Computed values

| compound | symmetry | system | theory | remark | result |
|---|---|---|---|---|---|
| amorphous In-Ga-Zn-O (In:Ga:Zn = 2:1:1) | - | In atom (bonded to 6 O at 2.05 to 2.49 Å), quenched structure 2, no defects | LAK on r2SCAN geometries | such values missed their lab check, which had only other elements; a learned potential made the glass | ¹¹⁵In quadrupolar coupling constant C_Q -111 MHz |
| a free-standing (100) film of 6 cation layers cut from monoclinic (P21/c) Hf0.5Zr0.5O2 | - | Hf and Zr in alternate planes, with 1 HF taken up on each face per 27 Å² cell | PBEsol on r2SCAN+rVV10 geometries | not checked against measurements | surface energy (mean of both faces, relative to the crystal and free HF at 0 K) 0.4 J m⁻²; energy with respect to the bulk monoclinic (P21/c) phase and isolated HF at 0 K 120.8 meV per cation; average adsorption energy E_ads per HF molecule, referenced to the clean slab (negative if favourable) -2.181 eV |
| 1H-MoTe2 monolayer, free-standing, with one top-side Te point vacancy and one W atom | - | - | r2SCAN+rVV10 | not checked against measurements; from below, a trap on the path costs more to leave; assumes that the spin changes freely | out-of-plane diffusion barrier across the sheet from the top side, from the landing site 4.52 eV; permeation barrier through the sheet from the lower side, relative to the adsorption site where the atom lands 0.12 eV |
| amorphous In-Ga oxide (In:Ga = 1:1) | - | O atom (bonded to 2 In and 1 Ga; to 2 In and 2 Ga without the defect; 3.87 Å from the defect) at an O vacancy holding two H (charge +2; as one H on metal and a hydroxyl; the missing O was bonded to 2 In and 1 Ga; nearest metals Ga at 1.9 Å, In at 2.3 Å, In at 2.3 Å, Ga at 3.6 Å and In at 3.7 Å) | r2SCAN meta-GGA | not checked against measurements; a learned potential made the glass; without the cell's charged background, about 0.2 eV higher per unit of positive charge; with the core hole its sign may differ | O 1s binding energy shift without final-state effects, relative to the O average in the defect-free film 0.02 eV; O 1s binding energy shift in the initial-state approximation, relative to the same atom without the defect -0.02 eV |
| the gas-phase dissociation Sn(nBu)Cl2⁻ → Sn(nBu)Cl + Cl⁻ | - | - | ωB97M-V//ωB97X-D3(BJ) | not checked against measurements | fragmentation energy at 0 K 2.07 eV |
| fluorinated (-111) surface of monoclinic ZrO2 with 18.0 F atoms per nm² | - | ligand transfer F* + SiCl4 → Cl* + SiFCl3, which hands Cl to a top Zr atom (originally bonded to 5 F and 3 O), 1.33 nm² slab cell | ωB97M-V//r2SCAN+rVV10 | r2SCAN+rVV10 missed its lab check on barriers; a higher saddle may lie on the way; the starting site has a lower form; the surface is metastable, as it has a lower form | intrinsic barrier from the adsorbed state 0.83 eV; ETS − E_separated reactants 0.34 eV; reverse barrier from the adsorbed products 0.50 eV |
| amorphous InGaZnO4 of low density (4.75 g/cm³) | - | O atom (bonded to 2 In and 1 Ga; 3.41 Å from the defect) at interstitial H (charge -1; as a hydroxyl; nearest metals In at 2.7 Å, In at 2.8 Å, In at 2.8 Å, Ga at 2.8 Å and Ga at 2.9 Å) | HSE06 on r2SCAN geometries | such values missed their lab check; a learned potential made the glass; it may ionize in a larger cell; metals trap two of the electrons, and in HSE06 such forms are almost never as stable as charge +1; includes a lasting rearrangement of the glass; the sign means little, as η is near 1 | ¹⁷O NMR quadrupolar coupling parameter C_Q 4.29 MHz |
| near-interface N dangling bond back-bonded to three Ga atoms in Al2O3/GaN(0001) | - | Al2O3 on N-face GaN(000-1), 1.2 Å into GaN from interface 2, Fermi energy at the GaN valence band edge, with respect to H2 molecules | r2SCAN meta-GGA | one site in one model; not checked against measurements | defect formation energy with the hydrogen-passivated site as the starting structure, charge 0 2.42 eV; defect formation energy with the hydrogen-passivated site as the starting structure, charge -1 3.17 eV |
| the reaction MoO2Cl2* + SiH3* → MoO2Cl* + SiH3Cl* on Si-terminated tetragonal MoSi2(112) | - | - | optB88-vdW//rev-vdW-DF2 | this method puts whole depositions too far uphill; the surface itself rearranges | surface reaction energy ΔE, each adsorbate in its own cell 0.19 eV |
| BHCl2(a) → BHCl(a) + Cl(a) on the Ru(0001) facet | - | - | optB88-vdW//rev-vdW-DF2 | the same calculation in rev-vdW-DF2 missed its lab check | barrier height from the adsorbed reactant to the transition state 0.08 eV; transition-state energy relative to the gas-phase reactant -1.91 eV |
| α-cristobalite SiO2(101) surface with 2.4 trimethylsiloxy groups/nm² and 2.4 OH/nm² | - | etch step (*O)Si(CH3)3 + FNO(g) → (*O)SiF(CH3)2 + CH3(NO)(g) (FNO replacing CH3), 1.63 nm² slab cell | RPBE//r2SCAN+rVV10 | not checked against measurements | energy of adsorption before the reaction step (negative if bound) 0.04 eV; ΔE (separated reactants → separated products) -1.74 eV; reaction energy from the separated reactants to the separated products, at the best site found -2.19 eV |
| amorphous In-Ga-Zn-O (In:Ga:Zn = 4:2:3) | - | O atom (bonded to 1 In, 1 Ga and 2 Zn; 3.81 Å from the defect) at interstitial H (charge -1; as a hydroxyl; nearest metals Zn at 2.3 Å, Zn at 2.5 Å, Zn at 2.7 Å, In at 2.7 Å and In at 2.8 Å) | r2SCAN meta-GGA | not checked against measurements; a learned potential made the glass; it may ionize in a larger cell; metals trap two of the electrons, and in HSE06 such forms are almost never as stable as charge +1; without the cell's charged background, about 0.2 eV higher per unit of positive charge; with the core hole its sign may differ | O 1s binding energy shift without final-state effects, relative to the O average in the defect-free film 1.07 eV; O 1s binding energy shift in the initial-state approximation, relative to the same atom without the defect 0.22 eV |
| aqueous cleavage of the Si-Sb bond of SiH2(OH)-SbH2 (a cluster model of antimony-doped silicon) by HF2⁻ | - | 3 extra explicit H2O, [etchant] = 1 M, associative pathway | PBE0-D3(BJ)/SMD//B3LYP-D4 | this method missed its lab check; the vibrations don't confirm a saddle | ΔG‡ at 25 °C (maximum rise in G from the reactants or any prior minimum) 50.3 kJ mol⁻¹; log10(k_Eyring/s⁻¹) per bond at 25 °C with 1 mol/L etchant 4.0 |
| zinc-blende SiGe | F-43m | interstitial Si, an ordered alloy, charge 0, C1 symmetry, local vibrational mode: the highest of 4 | r2SCAN meta-GGA | - | ²⁸Si→³⁰Si isotope shift of the harmonic frequency for the defect's Si atom -7.8 cm⁻¹ |
| V_O-2H complex in a-InZnO with In:Zn = 1:1 | - | n-type limit (EF at the CBM), references ½O2 and ½H2 | HSE06 (relaxed in HSE06) | a learned potential made the glass; not checked against measurements | root-mean-square deviation of the formation energy from its site average, charge +2 0.23 eV; root-mean-square deviation of the formation energy from its site average, charge 0 0.47 eV |
| CH3C(CH2)N(a) → CH3C(CH)N(a) + H(a) on the Co(0001) facet | - | - | harmonic transition-state theory on r2SCAN+rVV10//rev-vdW-DF2 | the same calculation in rev-vdW-DF2 missed its lab check on barriers | log10 of the rate constant of the forward reaction in s⁻¹ at 200 °C 7.0; log10 of the rate constant of the forward reaction in s⁻¹ at 300 °C 8.1; log10 of the rate constant of the forward reaction in s⁻¹ at 400 °C 8.9; log10(k_rev/s⁻¹) at 300 °C, per site at unit coverages 8.4 |
| short-circuited metal-insulator-metal stack (metal: Pt(111), insulator: wurtzite Al0.67Sc0.33N(0001)) | - | 8 cation planes thick, ordered alloy with zigzag chains of the rarer cation, fcc Pt strained to fit the film, abrupt single-domain model, with Si in place of all the outermost cations at its top interface, polarized toward the top interface | LDA on r2SCAN+rVV10 geometries | not checked against measurements; an electrode reconstructed | internal electric field along the film normal (positive along the polarization) 3.8 MV/cm |
| splitting of chemisorbed MoO2Br into adsorbed MoOBr and an oxygen adatom on Si-terminated Mo3Si(110) | - | - | rev-vdW-DF2 | this method puts whole depositions too far uphill | surface reaction energy ΔE, each adsorbate in its own cell 0.16 eV |
| RuSi | Pm-3m, cubic | interstitial C (C_i), lowest-energy site, C coordinated by 2 Si and 4 Ru, C from CH4 with H2 as by-product | PBEsol on rescaled r2SCAN geometries | not checked against measurements | solution energy E_sol excluding zero-point energy 4.74 eV; solution energy with zero-point vibrational energy (ZPVE) evaluated at the r2SCAN level 4.22 eV |
| isolated Be⁰–Cu⁰ atom pair | - | sign convention: + for a positive Cu end, state: lowest found | scalar-relativistic r2SCAN | - | net electric dipole at a pair distance of 0.1 Å -0.04 D; net electric dipole at a pair distance of 0.125 Å 0.10 D; net electric dipole at a pair distance of 0.15 Å 0.24 D; net electric dipole at a pair distance of 0.2 Å 0.32 D; net electric dipole at a pair distance of 0.25 Å 0.19 D; net electric dipole at a pair distance of 0.3 Å -0.02 D |
| bare TiN(100) | - | Cl atom (bonded to Si, and to Ti of the surface; Cl-Si 2.39 Å, Cl-surface Ti 2.50 Å; one of 2 alike) of intact adsorbed Si(nPr)Cl3, coverage 0.86 per nm² | RPBE ΔSCF on r2SCAN+rVV10 geometries | its lab check passed, but had no case like this; at best metastable, as a reacted form is lower; a bond of the surface opens | Fermi-referenced Cl 2p3/2 XPS binding energy calibrated to a single measured peak 199.36 eV |
| SiCl3 + H2 abstraction channel of the gas-phase H + SiHCl3 reaction | - | - | PBE0-D3(BJ)//ωB97X-D3(BJ) | - | enthalpy of reaction at 298 K -50.3 kJ mol⁻¹ |
| hydroxyl-covered (0001) face of alpha-Al2O3 bearing 15.3 bridged OH groups per square nanometre | - | Al atom (in C2H6Al; bonded to 2 C, and to 2 O of the surface) of the adsorbed product of the step O-SiMe3* + Al2Me6 → O-Al2Me5* + SiMe4 (earlier: SiMe3(NMe2) binds at O-H and loses NMe2 as HNMe2), at a coverage of 0.73/nm² | HSE06 ΔSCF on r2SCAN+rVV10 geometries | not checked against measurements; the product may have lower forms | core-level Al 2p3/2 binding-energy shift (relative to Al bonded to 4 C in gaseous Al2Me6) -1.60 eV |
| Al(CH3CH(CH3)O)I2 adsorbed on Al-terminated Al3Ti(110) | - | - | RPBE//rev-vdW-DF2 | the same calculation in rev-vdW-DF2 missed its lab check on binding energies | G_ads (harmonic), 10 Pa, 200 °C -0.05 eV; G_ads (harmonic), 10 Pa, 300 °C 0.25 eV; G_ads (harmonic), 10 Pa, 400 °C 0.55 eV |